Calculations on Ru6Cu2IrCo6 (space group Cm) with DFT (r2SCAN) (remark: not the ground state) yield a cell parameter a of 4.552 Å, a lattice parameter b of 7.884 Å, a c of 10.68 Å, a crystal density of 11.20 g/cm³, an average distance from each atom to its closest neighbor of 2.568 Å and a conventional unit cell angle β of 98.18 deg. Calculations on RuWO5 (space group Amm2) (ε_biax = -0.75% in the (100) plane) with DFT (PBEsol) yield a cell volume per atom of 12.6 A^3/atom. With hybrid DFT (HSE06), we obtain for HgCu2SbS4 (space group I-42m) (remark: doubtful: it includes the strain energy of another functional's geometry) a formation enthalpy of -0.18 eV per atom. With DFT (PBEsol), we obtain for VRu2HfN4 (space group P3m1) (using the VRu2MoN4 cell parameters) a density of states N(E) averaged over approximately E_F ± 0.2 eV of 0.530 states/eV per atom.